Calculated properties

Crystal, Case, Functional, Remark, Molecular adsorption energy (negative if bound) [eV]
"methylated amorphous SiO2 (a model of SiOCH), with 2.8 Si-CH3 and 1.4 OH per nm²", "tricarbonyl(trimethylenemethane)ruthenium adsorbed on a full inhibitor layer of butylphosphonic acid (bound by BuPO3H2 + OH* → PC4H10O3* + H2O; 0.7 per nm²), 1.45 nm² cell", optB88-vdW//r2SCAN+rVV10, not checked against measurements; one patch of a glass that a learned potential made; the slab may have a lower form, -0.78